Compound; Symmetry; Method; Resistivity × MFP, worst axis [×10⁻¹⁶ Ω m²]
monoclinic La₂Cu₂Ag₃; C2/m; DFT-r2SCAN; 24.5
tetragonal YRh₂PdB; P4/mmm; DFT-r2SCAN; 132